First-principles data

| compound | case | method | remark | segregation energy from the film's middle (negative if favorable) [eV per Ce] |
|---|---|---|---|---|
| a free-standing (101) film of 6 cation layers cut from tetragonal (P42/nmc) Hf0.5Zr0.5O2 | indexed on a 3.6 × 3.6 × 5.2 Å cell, Hf and Zr in alternate planes, bare, doped with 1 Ce for Hf per 45 Å² cell, dopants in the second cation layer | r²SCAN+rVV10 | this method missed its lab check | 0.057 |